Simulation summary

When Ba<sub>2</sub>CeN<sub>6</sub>Ta<sub>2</sub> (I4/mmm) is calculated with r²SCAN, the electron density of states mass is 6.8 m_e, the effective density of conduction states at 300 K is 4.4e+20 per cm³, the distance to the next conduction band is 0.19 eV, the hole mass is 1.2 m_e, the hole density of states mass is 5.3 m_e and the effective density of valence states at 300 K is 3.1e+20 per cm³. When C<sub>2</sub>GaSY<sub>4</sub> (P-6m2) is calculated with r²SCAN, the colour CIELAB (L*) is 69, the colour CIELAB (a*) is -1, the colour CIELAB (b*) is 18 and the colour CIELAB (C*) is 18. We ran r²SCAN+rVV10 on C<sub>6</sub>H<sub>6</sub>FN (Pca2<sub>1</sub>) and found that its electron density of states mass is 1.7 m_e, its effective density of conduction states at 300 K is 5.7e+19 per cm³, its distance to the next conduction band is 0.00 eV, its hole mass is 3.2 m_e, its hole density of states mass is 4.0 m_e and its effective density of valence states at 300 K is 2e+20 per cm³. We ran r²SCAN+rVV10 on AsGaSr<sub>2</sub>Te<sub>5</sub> (Cmc2<sub>1</sub>) and found that its density is 5.59 g/cm³.